Computed values

YCuW2O8 in P-1, Co on Cu's site, in the growth that favours it most
functional: r2SCAN with HSE06 band edges
remark: further charges may be stable
E_form at the VBM (q = +2): 0.90 eV
E_form at the VBM (q = +1): 0.14 eV
E_form at the VBM (q = 0): 1.59 eV

indium aluminum arsenide In₃AlAs₄ in P-43m, magnesium-for-aluminum substitution (Mg_Al), at the defect's most favorable μ limit
functional: r2SCAN+rVV10 with HSE06 band edges
E_form at the VBM (q = 0): 0.88 eV
E_form at the VBM (q = -1): 0.93 eV

HgCdTe2 in P3m1, interstitial Te, in the growth that favours it most
functional: r2SCAN+rVV10 with HSE06 band edges
E_form at the VBM (q = +2): 1.15 eV
E_form at the VBM (q = +1): 1.21 eV
E_form at the VBM (q = 0): 1.54 eV

chalcopyrite-type zinc tin phosphide, hydrogen interstitial (Hᵢ), at the defect's most favorable μ limit
functional: r2SCAN with HSE06 band edges
E_form at the VBM (q = +1): 0.76 eV
E_form at the VBM (q = 0): 2.27 eV
E_form at the VBM (q = -1): 3.03 eV

Ba3In2O6 in I4/mmm, Ba vacancy, site 4e at 0 0 0.18, in the growth that favours it most
functional: r2SCAN with HSE06 band edges
remark: further charges may be stable
E_form at the VBM (q = -1): 4.25 eV
E_form at the VBM (q = -2): 4.85 eV

strontium magnesium copper arsenide Sr₃Mg₂Cu₂As₄ in P-3m1, arsenic vacancy (V_As), defect at 2d (1/3, 2/3, 0.61), optimal synthesis conditions for its formation
functional: r2SCAN with HSE06 band edges
E_form at the VBM (q = +1): 1.88 eV
E_form at the VBM (q = 0): 2.74 eV

CuAl3P2Se2 in P-4m2, Al on Cu's site, in the growth that favours it most
functional: r2SCAN with HSE06 band edges
remark: further charges may be stable
E_form at the VBM (q = +2): -0.66 eV
E_form at the VBM (q = 0): 2.55 eV

brookite TiO2 in Pbca, interstitial H, in the growth that favours it most
functional: r2SCAN with HSE06 band edges
remark: further charges may be stable
E_form at the VBM (q = +1): -2.25 eV
E_form at the VBM (q = -1): 5.97 eV